Simulation summary

Compound; Theory; Zr-H distance (new bond in the first product) [Å]; Zr-H Mayer bond order (new bond in the first product); Hirshfeld charge on the Zr in the first product [e]; H-Cl distance (new bond in the second product) [Å]; H-Cl Mayer bond order (new bond in the second product)
the gas-phase protolysis ZrHCl3 + H2 → ZrH2Cl2 + HCl; ωB97X-D3(BJ); 1.83; 0.97; 0.67; 1.28; 0.99